At the PBEsol level, the (112̄0) face of Hg (#194) (16.2 Å thick film) shows a surface formation energy of 0.28 J/m².
At the PET-OMat-S (machine-learned potential) level, the (100) face of HfCoNiSi₂ (#119) (5.6 Å thick film) shows a surface formation energy of 2.23 J/m².
At the PBEsol level, the (010) surface of YCN (C2/m) (9.3 Å film) shows a surface formation energy of 1.30 J/m².
According to PW91, the (0001) surface of Ni2In3 (P-3m1) (5.3 Å film) (remark: doubtful: it includes the strain energy of another functional's geometry) has a surface formation energy of 0.88 J/m².
According to optB86b-vdW, the (112̄0) face of Ba₂OS (#166) (8.3 Å thick film) (remark: doubtful: it includes the strain energy of another functional's geometry) has a surface formation energy of 0.60 J/m².
According to PBEsol, the (100) surface of HfSi2 (Fddd) (3.8 Å film) has a surface formation energy of 2.07 J/m².
At the PET-MAD-S 1.6+D3(BJ) (machine-learned potential) level, the (100) face of Li₂CaSiO₄ (#121) (5.0 Å thick film) shows a surface formation energy of 1.33 J/m².
At the SCC-DFTB (tight binding) level, the (110) face of β-tin Si (#141) (11.9 Å thick film) shows a surface formation energy of 1.05 J/m². In experiments on Si (Fd-3m), the surface energy is 1.81 J/m² (single crystal, (110) face, double cantilever beam).
At the PET-MAD-S 1.6 (machine-learned potential) level, the (110) face of Ta (#229) (4.6 Å thick film) shows a surface formation energy of 2.52 J/m². In the lab, Ta (bcc, Im-3m) shows a mean surface energy of 2.9 J/m² (best value, extrapolated to 0 K).
At the PBE level, the (100) face of B31 NiSi (7.7 Å thick film) shows a surface formation energy of 2.07 J/m².
At the PBEsol level, the (112̄0) face of KBiS₂ (#166) (8.3 Å thick film) (remark: doubtful: it includes the strain energy of another functional's geometry) shows a surface formation energy of 0.36 J/m².
At the PBE level, the (001) face of AgFeAs (#129) (6.0 Å thick film) (remark: doubtful: it includes the strain energy of another functional's geometry) shows a surface formation energy of 0.67 J/m².